Calculated properties

Compound & Symmetry & Case & Method & Remark & Density of states within about 0.2 eV of the Fermi energy [states/eV per atom] \\
\hline
Pt$_5$Au$_4$ (110) & I4/mmm & 12.0 Å film & HSE06 & - & 0.580 \\
MoCr$_4$ (100) & I4/m & 9.7 Å film & PBEsol & - & 0.974 \\
YGa$_3$ (111) & Pm$\bar{3}$m & 7.3 Å film & PBEsol & - & 0.586 \\
SrPdIn & P$\bar{6}$2m & - & PBEsol & doubtful & 0.534 \\
Y$_2$IrIn & P4/mmm & - & vdW-DF3-opt1 & doubtful & 0.499 \\
TaPt$_3$Ni (001) & C2/c & 6.7 Å film & PBEsol & - & 0.935 \\
CaRhN (110) & P4/mmm & 5.0 Å film & HSE06 & - & 0.259 \\
YCoSn (100) & Pnma & 3.6 Å film & PBEsol & - & 0.453 \\